Calculated properties

hexagonal ZrO [P-62m], Sc substituting for Zr (6-fold site), 16.7% Sc | LDA | density of states within about 0.4 eV of the Fermi level: 0.288 states/eV per atom
strontium aluminum niobate [I4/m, no. 87], As_O (site 1 of 2), substituted fraction x = 1/24 | MACE-MPA-0 (machine-learned potential) | substitution energy: 8.12 eV
ScAuIn (11-20) [P-6m2, no. 187], t_film = 4.7 Å | r2SCAN | surface energy: 1.09 J/m2
Ti2WSi2 [P4/mbm, no. 127] | r2SCAN | volume: 14.7 Å³/atom
SrIr2Zn [R-3m, no. 166], neutral Va_Zn, 32-atom simulation cell, with respect to the elemental phases | HSE06 (remark: doubtful: it includes the strain energy of another functional's geometry) | formation energy: 2.60 eV
HfTi2Si2 [P4/mbm], (101) surface, 6.0 Å film | r2SCAN | surface energy: 2.44 J/m2
KVCl6 (110) [F-43m, no. 216], t_film = 10.2 Å | r2SCAN | theoretical smallest direct gap: 1.015 eV
PdAu3Cu3Sn5 [Cm, no. 8], neutral Au_Sn (site 2 of 5), 36-atom simulation cell, with respect to the elemental phases | PBEsol (remark: doubtful) | formation energy: 0.87 eV
CsCl-type RuSi [Pm-3m] | HSE03 | density of states within about 0.4 eV of the Fermi level: 0.125 states/eV per atom
Ni5AlSe2 [I4/mmm, no. 139], sheet, 1 monolayer | rVV10 | formation energy: -0.33 eV/atom
Ta3Mo [P21/m], (010) surface, 6.9 Å film | BEEF-vdW (remark: doubtful: it includes the strain energy of another functional's geometry) | surface energy: 2.70 J/m2
CoNiCu3Al5 (110) [P4mm, no. 99], t_film = 6.2 Å | HSEsol (remark: doubtful) | work function: 4.78 eV
Na2BiSbTe4 [P2/m, no. 10], neutral Va_Bi, 32-atom simulation cell, with respect to the elemental phases | r2SCAN+D3(BJ)-ATM+SOC (remark: doubtful: it includes the strain energy of another functional's geometry) | formation energy: 2.77 eV
HfZr4Zn3 [P4/mmm, no. 123], W_Zr (next to 4 Hf, 4 Zn and 4 Zr), substituted fraction x = 1/16 | HSE06 | substitution energy: 1.58 eV
Hf2SnN4 [Cmcm] | HSE06 | density: 10.52 g/cm³ | mean distance to the nearest neighbour: 2.147 Å | lattice constant a: 3.082 Å | lattice constant b: 10.22 Å | lattice constant c: 10.66 Å | mean distance from Sn to its 6 nearest neighbours: 2.285 Å
CaBi2O6 [P-31m, no. 162] | PBEsol | bulk modulus: 86 GPa
TaIr [Pmma, no. 51], Cd_Ir (site 2 of 2), substituted fraction x = 1/12 | PBEsol | density of states within about 0.4 eV of the Fermi level: 0.752 states/eV per atom
Ti4N [Pm-3m] | optB88-vdW | density of states within about 0.4 eV of the Fermi level: 1.016 states/eV per atom
MoMnFeGa [F-43m], (110) surface, 6.1 Å film | r2SCAN (remark: doubtful: the reference from which the result counts may be unsound) | surface energy: 1.58 J/m2
SrHfB2C2 [P-3m1, no. 164], neutral Va_C, 24-atom supercell | r2SCAN | density of states within about 0.4 eV of the Fermi level: 0.267 states/eV per atom
HfZr4TiN6 [P4mm, no. 99], C_N (site 6 of 6), substituted fraction x = 1/24 | N12 | density of states within about 0.4 eV of the Fermi level: 0.362 states/eV per atom
Ga9NAs8 [P31m, no. 157], neutral As_i, 36-atom supercell | M05 | theoretical widest gap near the Fermi level: 1.509 eV | theoretical gap between filled and empty levels: 1.509 eV | net spin moment of the cell: 1 μB | largest spin moment on one atom: 0.312 μB
RhCo8 (100) [I4/mmm, no. 139], t_film = 3.7 Å | PBEsol+SOC | net magnetic moment: 1.68 μB/atom
Zr2Mo3Si4 (010) [P21/c, no. 14], t_film = 13.4 Å | PBEsol | surface energy: 2.52 J/m2
Sc5Ge3 [P63/mcm], Na substituting for Ge, 1 in 12 | r2SCAN+D3(BJ) | substitution energy: 4.75 eV
KTlInF7 [Amm2, no. 38] | HSE06 | theoretical band gap: 4.65 eV
NiAgIn2 (010) [Imm2, no. 44], t_film = 10.8 Å | r2SCAN+rVV10 | density of states within about 0.2 eV of the Fermi level: 0.422 states/eV per atom
Sc4GaGeC2 (11-20) [P-6m2, no. 187], t_film = 4.9 Å | HSE06 | density of states within about 0.2 eV of the Fermi level: 0.092 states/eV per atom
orthorhombic yttrium monoaluminate | vdW-DF-cx | theoretical widest gap near the Fermi level: 5.679 eV | theoretical gap between filled and empty levels: 5.679 eV
Au4In5Sn3 [R3m, no. 160] | PBEsol | elastic constant C33: 100.0 GPa | elastic constant C44: 20.40 GPa | Poisson's ratio (Hill average): 0.372
MnCr2WO8 [Cmmm, no. 65] | PBEsol (remark: not the ground state) | net magnetic moment: 0.71 μB/atom
ordered CdS0.5Se0.5 [Pmm2, no. 25], neutral Va_Cd (site 2 of 6), 32-atom supercell | r2SCAN | mean outward shift of the defect site's first shell of neighbours: -0.030 Å | largest shift of a host atom: 0.087 Å